{"compound": "rhombohedral AlAu2Ca(11-20) surface", "space_group": "R-3m", "system": "film 4.5 angstroms in thickness", "method": "SG4", "remark": "doubtful", "DOS within ~0.2 eV of EF [states/eV per atom]": 0.340}
{"compound": "rhombohedral Nb3TiCN3", "space_group": "R3m", "method": "r2SCAN meta-GGA", "DOS within ~0.2 eV of EF [states/eV per atom]": 0.371}
{"compound": "tetragonal ScY4La4(001) surface", "space_group": "I4/mmm", "system": "film 5.1 angstroms in thickness", "method": "r2SCAN meta-GGA", "remark": "doubtful", "DOS within ~0.2 eV of EF [states/eV per atom]": 1.958}
{"compound": "tetragonal PdMoTa2(110) surface", "space_group": "P4/mmm", "system": "film 11.4 angstroms in thickness", "method": "WC", "remark": "doubtful", "DOS within ~0.2 eV of EF [states/eV per atom]": 0.736}
{"compound": "cubic InNiCoHf(110) surface", "space_group": "F-43m", "system": "film 6.6 angstroms in thickness", "method": "DFT (PBEsol)", "DOS within ~0.2 eV of EF [states/eV per atom]": 0.739, "highest spin moment of any atom [Bohr magnetons]": 0.000}
{"compound": "tetragonal MgBa8", "space_group": "I4/mmm", "method": "r2SCAN meta-GGA", "DOS within ~0.2 eV of EF [states/eV per atom]": 1.205}
{"compound": "RhSn2", "space_group": "I4/mcm", "method": "BEEF-vdW", "DOS within ~0.2 eV of EF [states/eV per atom]": 0.406}
{"compound": "NiAl2", "space_group": "I4/mmm", "method": "HSE03", "DOS within ~0.2 eV of EF [states/eV per atom]": 0.327}
{"compound": "hexagonal InRh2Ba(10-10) surface", "space_group": "P63/mmc", "system": "film 12.0 angstroms in thickness", "method": "HSE06 hybrid DFT", "DOS within ~0.2 eV of EF [states/eV per atom]": 0.224}
{"compound": "orthorhombic GaAuZr(001) surface", "space_group": "Pnma", "system": "film 11.8 angstroms in thickness", "method": "r2SCAN meta-GGA", "DOS within ~0.2 eV of EF [states/eV per atom]": 0.787}
{"compound": "RhPdAs", "system": "(100) film, about 8 Å thick (on the ordered crystal's own axes), with Co for the outermost Rh", "method": "r2SCAN meta-GGA", "DOS within ~0.2 eV of EF [states/eV per atom]": 0.544, "spin polarisation of the electronic states near the Fermi level [%]": -24.49, "highest spin moment of any atom [Bohr magnetons]": 1.348}
{"compound": "tetragonal Pd2Pt2Co", "space_group": "I4/mmm", "method": "AM05", "DOS within ~0.2 eV of EF [states/eV per atom]": 1.180, "spin polarisation of the electronic states near the Fermi level [%]": -23.33, "highest spin moment of any atom [Bohr magnetons]": 1.988}
{"compound": "monoclinic ZnCu3Pt", "space_group": "C2/m", "method": "vdW-DF-C09", "DOS within ~0.2 eV of EF [states/eV per atom]": 0.318}
{"compound": "Zr2Sc2N3", "system": "thin film exposing the (001) face, ca. 11 Å thick, in the ordered crystal's own setting", "method": "r2SCAN meta-GGA", "DOS within ~0.2 eV of EF [states/eV per atom]": 0.523}
{"compound": "tetragonal W4Ti", "space_group": "I4/m", "method": "MS-PBEl", "DOS within ~0.2 eV of EF [states/eV per atom]": 0.562}
{"compound": "tetragonal Cr4Mo(100) surface", "space_group": "I4/m", "system": "film 6.5 angstroms in thickness", "method": "HSE06 hybrid DFT", "DOS within ~0.2 eV of EF [states/eV per atom]": 0.774}
{"compound": "tetragonal Cu2RhFe(100) surface", "space_group": "I-4m2", "system": "film 3.7 angstroms in thickness", "method": "r2SCAN meta-GGA", "DOS within ~0.2 eV of EF [states/eV per atom]": 0.644, "highest spin moment of any atom [Bohr magnetons]": 3.378}
{"compound": "tetragonal Fe8Si", "space_group": "I4/mmm", "method": "r2SCAN meta-GGA", "DOS within ~0.2 eV of EF [states/eV per atom]": 0.759, "spin polarisation of the electronic states near the Fermi level [%]": -52.04, "highest spin moment of any atom [Bohr magnetons]": 2.400}
{"compound": "monoclinic Cu2PdSc8(110) surface", "space_group": "C2/m", "system": "film 4.5 angstroms in thickness", "method": "DFT (PBEsol)", "DOS within ~0.2 eV of EF [states/eV per atom]": 1.773}
{"compound": "TiTa8", "space_group": "I4/mmm", "system": "(100) surface, 4.9 Å film", "method": "r2SCAN meta-GGA", "remark": "doubtful", "DOS within ~0.2 eV of EF [states/eV per atom]": 0.818}
{"compound": "L12 Pt3In", "space_group": "Pm-3m", "system": "(111) surface, 9.2 Å film", "method": "r²SCAN+D3(BJ)+SOC", "DOS within ~0.2 eV of EF [states/eV per atom]": 0.840}
{"compound": "AlPt2Ti", "system": "thin film exposing the (110) face, ~8 Å thick, outermost Al replaced by Sn", "method": "mBEEF", "DOS within ~0.2 eV of EF [states/eV per atom]": 0.733}
{"compound": "tetragonal MoTiN(110) surface", "space_group": "I41md", "system": "film 5.9 angstroms in thickness", "method": "WC", "DOS within ~0.2 eV of EF [states/eV per atom]": 0.973}
{"compound": "tetragonal In7Ir2Ca(100) surface", "space_group": "I4/mmm", "system": "film 6.8 angstroms in thickness", "method": "DFT (PBEsol)", "remark": "doubtful", "DOS within ~0.2 eV of EF [states/eV per atom]": 0.660}
{"compound": "orthorhombic Zr2BN", "space_group": "Cmcm", "method": "HISS", "DOS within ~0.2 eV of EF [states/eV per atom]": 0.239}
{"compound": "rhombohedral GaMg2(10-10) surface", "space_group": "R32", "system": "film 4.6 angstroms in thickness", "method": "AM05", "remark": "doubtful", "DOS within ~0.2 eV of EF [states/eV per atom]": 0.470}
{"compound": "rhombohedral Ga2Ir2Ta2Zr(10-11) surface", "space_group": "R-3m", "system": "film 3.7 angstroms in thickness", "method": "DFT (PBEsol)", "DOS within ~0.2 eV of EF [states/eV per atom]": 1.106}
{"compound": "orthorhombic AgHfSc(010) surface", "space_group": "Pnma", "system": "film 9.5 angstroms in thickness", "method": "r²SCAN+D3(BJ)-ATM", "DOS within ~0.2 eV of EF [states/eV per atom]": 1.004}
{"compound": "trigonal Al3Cu2Ta3", "space_group": "P3m1", "method": "r2SCAN meta-GGA", "DOS within ~0.2 eV of EF [states/eV per atom]": 0.382}
{"compound": "hexagonal GaInHf4N2(11-20) surface", "space_group": "P-6m2", "system": "film 8.0 angstroms in thickness", "method": "MS-B86bl", "remark": "doubtful", "DOS within ~0.2 eV of EF [states/eV per atom]": 0.522}
{"compound": "tetragonal AuPt5V4(110) surface", "space_group": "P4/mmm", "system": "film 5.7 angstroms in thickness", "method": "r2SCAN meta-GGA", "DOS within ~0.2 eV of EF [states/eV per atom]": 0.905}
{"compound": "BaIrGa2", "space_group": "R-3m", "system": "(11-20) surface, 6.4 Å film", "method": "DFT (PBEsol)", "DOS within ~0.2 eV of EF [states/eV per atom]": 0.845}